We ran r²SCAN on the palladium telluride PdTe2 in Fd-3m, no. 227 and found that its Pd d-band centre (occupied states only) is -4.11 eV.